Simulation summary

monoclinic francium sodium bromide Fr$_{2}$Na$_{3}$Br$_{5}$ (space group C2/m, no. 12), (010)-oriented surface, 4.7 Å thick film / HSE06 / specific surface energy 0.13 J m⁻²